Computed values

With DFT-r2SCAN, we obtain for the (0 1 0) surface plane of orthorhombic IrPdSi2 (Pmc21, no. 26) (12.1 Å thick film) a surface energy of 2.0 J/m².

Calculations on the (11-20) surface plane of trigonal InAuCuBi (P3m1, no. 156) (6.5 Å thick film) with DFT (LDA) (remark: doubtful: it includes the strain energy of another functional's geometry) yield a surface energy of 0.9 J/m².

Calculations on the (1 1 0) surface plane of cubic VCrFeSi (F-43m, no. 216) (8.0 Å thick film) with SevenNet-0 (machine-learned potential) yield a surface energy of 2.0 J/m².

With DFT-HSE06, we obtain for the (0 0 1) surface plane of monoclinic AmI2 (P21/c, no. 14) (11.4 Å thick film) (remark: doubtful: it includes the strain energy of another functional's geometry) a surface energy of 0.3 J/m².

Calculations on the (1 0 1) surface plane of tetragonal PdAuAl4 (P4/mmm, no. 123) (10.3 Å thick film) with DFT-PBEsol yield a surface energy of 1.3 J/m².

Calculations on the (11-20) surface of BaMgCu2 (R-3m) (6.8 Å film) with DFT-HSE06 (remark: doubtful: it includes the strain energy of another functional's geometry) yield a surface energy of 0.7 J/m².

Calculations on the (1 0 0) surface plane of orthorhombic Mg2PtPd3 (Cmmm, no. 65) (4.0 Å thick film) with r²SCAN+SOC (remark: doubtful: it includes the strain energy of another functional's geometry) yield a surface energy of 1.6 J/m².

Calculations on the (1 0 0) surface plane of monoclinic CSi7 (C2/m, no. 12) (3.7 Å thick film) with DFT-HSE06 (remark: doubtful: it includes the strain energy of another functional's geometry) yield a surface energy of 0.5 J/m².